When B2 NiAl (-0.8% uniaxial strain along [001]) is calculated with GGA-PBEsol, the density of states within about 0.2 eV of the Fermi level is 0.410 states/eV per atom, the mean Fermi velocity is 7.422 10⁵ m/s, the energy relative to the unstrained cell is 0.226 meV/atom and the uniaxial stress, positive in tension is -0.819 GPa. We ran PET-OMAD-S (machine-learned potential) on Sn2HfGeSi2N8 in Pm (-1.6% biaxial strain in the (001) plane) and found that its energy relative to the unstrained cell is 4.796 meV/atom and its mean in-plane stress, positive in tension is -3.539 GPa. Measurements on unstrained C (phase not stated) find a band gap of 5.5 eV (indirect). We ran non-SCC DFTB (tight binding) on hexagonal diamond (C) (-3% biaxial strain in the (10-10) plane) and found that its computed band gap is 7.3 eV. When B2 ZnTi in Pm-3m is calculated with PET-MAD-S 1.6 (machine-learned potential), the bulk modulus is 114 GPa.